First-principles data

WTiO5 in Pmn21 was studied in PBEsol, where its computed VBM–CBM gap equals 0.8 eV.
Within vdW-DF2, a two-dimensional crystal of CdI2 (+1% biaxial strain in its plane) is found to have a computed VBM–CBM gap of 2.2 eV.
InScN2 in R-3m was studied in LDA, where its computed VBM–CBM gap equals 1.8 eV.
WO3 in Pm-3m (-1% biaxial strain in the (001) plane) was studied in rSCAN, where its computed VBM–CBM gap equals 0.6 eV. In experiments on unstrained WO3 (P21/c), the band gap is 2.75 eV.